{"formula": "PtPd2Cu", "sg": "P4/mmm", "xc": "r²SCAN", "elastic constant C13 [GPa]": 183.6, "elastic constant C33 [GPa]": 249.4, "elastic constant C44 [GPa]": 86.01, "Poisson's ratio (Hill average)": 0.369, "longitudinal speed of sound in a polycrystal [km/s]": 4.485, "transverse speed of sound in a polycrystal [km/s]": 2.042}
{"formula": "hexagonal MgZrS2", "sg": "P63/mmc, No. 194", "xc": "SOGGA11", "calculated band gap [eV]": 0.27}
{"formula": "thortveitite-type zinc pyrovanadate", "xc": "LDA (VWN)", "remark": "doubtful", "mean electron effective mass [m_e]": 1.27}
{"formula": "rhombohedral Pb2CdSnTe4", "sg": "R3m, No. 160", "case": "under an applied pressure of 0.5 GPa", "xc": "MACE-MPA-0 (machine-learned potential)", "volume [Å³/atom]": 32.6}
{"formula": "orthorhombic CoPt", "sg": "Pnma, No. 62", "measured": "CoPt (phase not stated): Young's modulus 196.13 GPa (tempered after quenching, partly ordered)", "xc": "MACE-MPA-0 (machine-learned potential)", "shear modulus (Hill average) [GPa]": 83.95, "Young's modulus (Hill average) [GPa]": 224.6, "Poisson's ratio (Hill average)": 0.338, "longitudinal speed of sound in a polycrystal [km/s]": 4.687, "transverse speed of sound in a polycrystal [km/s]": 2.320, "elastic Debye temperature [K]": 325.4}
{"formula": "tetragonal CrPt6Sn", "sg": "P4/mmm, No. 123", "xc": "MS1", "density of states within about 0.2 eV of the Fermi level [states/eV per atom]": 0.868, "spin polarisation near the Fermi level [%]": 49.23, "largest spin moment on one atom [μB]": 2.835}
{"formula": "cubic TaRuAgAl", "sg": "F-43m, No. 216", "xc": "r²SCAN", "lattice constant a [Å]": 6.311, "density [g/cm³]": 11.01, "mean distance to the nearest neighbour [Å]": 2.733}
{"formula": "cubic Cs2RbAsF6", "sg": "Fm-3m, No. 225", "case": "under biaxial strain of -2.4% in the (110) plane", "xc": "HSE", "calculated smallest direct gap [eV]": 5.874, "energy relative to the unstrained cell [meV/atom]": 4.567, "mean in-plane stress, positive in tension [GPa]": -1.345}
{"formula": "trigonal Ir2Co5Ni3", "sg": "P3m1, No. 156", "xc": "r²SCAN", "volume [Å³/atom]": 11.7}
{"formula": "monoclinic zinc tantalate (ZnTa2O6)", "sg": "C2, No. 5", "xc": "r²SCAN", "shortest distance from O to its first shell of neighbours [Å]": 1.803, "longest distance from O to its first shell of neighbours [Å]": 2.169}
{"formula": "monoclinic RuCuAl4", "sg": "C2/m, No. 12", "case": "-1.5% [100] uniaxial strain", "xc": "r²SCAN", "lattice constant a [Å]": 8.737, "lattice constant b [Å]": 3.188, "lattice constant c [Å]": 6.322, "density [g/cm³]": 5.491, "mean distance to the nearest neighbour [Å]": 2.585, "shortest distance from Cu to its first shell of neighbours [Å]": 2.562}
{"formula": "Ba2UPbO6", "sg": "Fm-3m", "xc": "PBEsol+SOC", "calculated smallest direct gap [eV]": 0.949}
{"formula": "trigonal Ag2SrO2", "sg": "P-3m1, No. 164", "xc": "BLYP", "elastic constant C33 [GPa]": 88.40, "elastic constant C44 [GPa]": 30.72, "Poisson's ratio (Hill average)": 0.334, "longitudinal speed of sound in a polycrystal [km/s]": 4.147, "transverse speed of sound in a polycrystal [km/s]": 2.072, "elastic Debye temperature [K]": 267.1}
{"formula": "Ba4Sn3O10", "sg": "I4/mmm", "xc": "r²SCAN", "formation energy [eV/atom]": -2.56}
{"formula": "monoclinic SnPt2SeS2", "sg": "C2/m, No. 12", "xc": "PET-OMat-S (machine-learned potential)", "lowest optical phonon at the zone centre (negative if imaginary) [cm⁻¹]": 63.54}
{"formula": "tetragonal Fr2NiH4", "sg": "I4/mmm, No. 139", "case": "under an applied pressure of 4.5 GPa", "xc": "HSE", "mean electron effective mass [m_e]": 0.44}